formula & system & theory & remark & log10 of the Eyring rate per bond in s⁻¹ (80 °C, 1 mol/L of etchant) & log10 of the Eyring rate per bond in s⁻¹ (160 °C, 1 mol/L of etchant) \\
\hline
cleavage of the Ga–O bond by H$_3$PO$_4$ in water for the GaCl$_2$(H$_2$O)-OGa(OH)$_2$(H$_2$O) cluster model of Ga$_2$O$_3$ & 3 extra explicit H2O, [etchant] = 1 M, incoming ligand coordinates to the metal first & PBE0-D3(BJ)/SMD//B3LYP-D4 & this method missed its lab check; the change with temperature is unreliable; a structure keeps a stray imaginary mode; the metal has fewer neighbors than in many solids, so may react far more easily than its film; the metal may hold too few waters; ωB97M-V's barriers on metals are below measured ones; forms with a further bridge, which can be much lower, were left out & 7.1 & 7.9 \\